When PdAg2Au8 [C2/m] is calculated with DFT-r2SCAN, the states at the Fermi level per eV per atom of its element (Pd 4d) is 0.36, the states at the Fermi level per eV per atom of its element (Ag 4d) is 0.047 and the states at the Fermi level per eV per atom of its element (Au 5d) is 0.083.
We ran r²SCAN+rVV10 on ZnHCl [P21/c] and found that its hole density of states mass is 3.0 m_e, its effective density of valence states at 300 K is 1.3e+20 per cm³ and its distance to the next valence band is 0.31 eV.